HISS predicts that Al on Si's site near the interface of nitrided SiO2 on the polar faces of 4H-SiC (5.8 Å into the 4H-SiC from interface 1, the Si face, (0001), of 4H-SiC against nitrided SiO2) (remark: one site in one model; the same calculation in HSE06 missed its lab check) has a (0/-1) charge transition level above the VBM of 4H-SiC of 0.84 eV.